Calculated properties

crystal & functional & superconducting temperature at other mu star (0.10) [K] & superconducting temperature at other mu star (0.16) [K] \\
\hline
Ti$_2$GeC MAX phase & r2SCAN & 0.54 & 0.00 \\